First-principles data

At the DFT (PBEsol) level, Ti2Nb5 (space group R-3m) shows a DOS within ~0.2 eV of EF of 1.706 states/eV per atom.

At the HSE06 hybrid DFT level, Br4PbTl2 (space group C2/m, monoclinic) shows a calculated minimum direct energy gap of 2.982 eV.

According to evGW0@PBEsol, Ag3AsK3Sb (space group R3m, rhombohedral) (pressure: 3 GPa) has an onset of the high-absorption region (α ≥ 10/μm) of 2.122 eV, an optical reflectance for 589 nm light of 34.12 %, an index of refraction n for 589 nm light of 3.753, an extinction coefficient κ (λ = 589 nm) of 0.442, an index of refraction n for 193 nm light of 1.058 and an extinction coefficient κ (λ = 193 nm) of 1.392.

At the LDA+U level, rhodochrosite (manganese carbonate) (space group R-3c, rhombohedral) shows a maximum spin magnetic moment on a single atom of 4.506 μ_B. Experimentally, MnCO3 (R-3c) has an ordered moment of 5 μB (calcite, for Mn).

At the DFT (PBEsol) level, Rh3W (space group P6_3/mmc, hexagonal) shows a compression modulus of 321 GPa.

According to r2SCAN meta-GGA, NiAs-type IrSn (space group P6_3/mmc, hexagonal) has a DOS within ~0.2 eV of EF of 0.366 states/eV per atom, an avg. Fermi velocity vF of 8.327 10⁵ m/s, a Voigt–Reuss–Hill shear modulus of 61.95 GPa, a Young's modulus (Voigt–Reuss–Hill average) of 165.9 GPa, a C11 of 211.4 GPa and a C12 of 144.9 GPa.

According to DFT (PBEsol), FeNi7 (space group P-6m2, hexagonal) has a ρ_calc of 9.230 g/cm3, a mean nearest-neighbor separation of 2.448 Å, an a-axis lattice constant of 4.918 Å, a unit-cell edge length c of 4.008 Å and an average distance from the Fe site to its 12 nearest neighbors of 2.461 Å.

According to HSE12s, YbNiIn2 (space group Cmcm) (-3% uniaxial strain along [010], other dimensions held) has a DOS within ~0.2 eV of EF of 0.311 states/eV per atom.

At the r²SCAN-L level, AlMo4Ti5 (space group P4/mmm, tetragonal) shows an enthalpy of formation of -0.1 eV/atom.

According to r²SCAN+rVV10, Al2SnGeSb2Te8 (space group Pm) has a ρ_calc of 5.908 g/cm3, a mean nearest-neighbor separation of 2.855 Å, an a-axis lattice constant of 7.465 Å, a cell length b of 4.117 Å, a unit-cell edge length c of 14.11 Å and a conventional-cell β of 101.9 deg.

At the DFT (PBEsol) level, AsCdGdO (space group P4/nmm, tetragonal) (biaxially strained by -0.8% in the (001) plane) shows a volume of 19 A^3/atom.

According to DD-RSH-CAM, orthorhombic ZnSiN2 (space group Pna21) (+1.8% shear strain between [100] and [010]) has an onset of the high-absorption region (α ≥ 10/μm) of 6.750 eV, an optical reflectance for 589 nm light of 11.88 %, an index of refraction n for 589 nm light of 2.052, an extinction coefficient κ (λ = 589 nm) of 0.000, an index of refraction n for 193 nm light of 2.507 and an extinction coefficient κ (λ = 193 nm) of 0.121. As measured, ZnSiN2 (Pna21) has a refractive index of 2.18 (film, at 676.4 nm, in the basal plane, TM guided mode, assumed to be n_y).

At the r2SCAN meta-GGA level, FeLa2MgO6 (space group R-3, rhombohedral) shows an enthalpy of formation of -3.0 eV/atom.

At the r2SCAN meta-GGA level, Mn4HgGaC2 (space group P-6m2) shows an enthalpy of formation of -0.1 eV/atom.

At the r2SCAN meta-GGA level, PbSSe3Zn3 (space group Pmm2, orthorhombic) (+1.5% uniaxial deformation along [010]) shows a CBM effective mass of 0.28 mₑ.

At the DFT (PBEsol) level, AsCuKRb (space group P2_1/m, monoclinic) shows a volume of 29 A^3/atom.

At the WC level, Y2PdAg (space group Fm-3m) (remark: without LO-TO splitting) shows a top zone-centre optical mode of 166 cm^-1.

At the r2SCAN meta-GGA level, BaGe2Pt (space group R-3m, rhombohedral) shows a volume of 24 A^3/atom.

At the r²SCAN+D3(BJ) level, C12H16CdN2O8 (space group C2/m) (at 3 GPa) (remark: doubtful) shows a hole eff. mass (directional harmonic avg.) of 2.846 mₑ.

At the DFT (PBEsol) level, CrMoO6V2 (space group R3, rhombohedral) shows a total magnetic moment per atom of 0.1 Bohr magnetons per atom.

According to DFT (PBEsol), Pb3Se4Sn (space group C2/m, monoclinic) (remark: doubtful: the gap is so narrow that the bands may be crossed or inverted) has a calculated minimum direct energy gap of 0.016 eV.

According to r²SCAN+SOC, AlGaLa4Ru4 (space group C2, monoclinic) has a DOS within ~0.2 eV of EF of 0.460 states/eV per atom.

At the EAM (force field) level, TaW5 (space group C2/m, monoclinic) shows a Voigt–Reuss–Hill shear modulus of 139.4 GPa, a Young's modulus (Voigt–Reuss–Hill average) of 359.7 GPa, a Poisson's ratio (Voigt–Reuss–Hill average) of 0.290, a longitudinal acoustic velocity (polycrystalline average) of 5.001 km/s, a transverse elastic wave velocity in the polycrystal of 2.717 km/s and a Debye temperature from elastic wave velocities of 357.2 K.

According to PET-OMat-S (machine-learned potential), PbTh (space group Pm-3m, cubic) has a structural energy difference relative to the P4/mmm form of 98.21 meV/atom.